Simulation summary

According to DFT-r2SCAN, orthorhombic V5B10C2 (Amm2, orthorhombic) has a net spin moment of 0.00 Bohr magnetons per atom.

At the DFT-PBE level, AgAuOF2 (Pnma) shows a net spin moment of 0.00 Bohr magnetons per atom.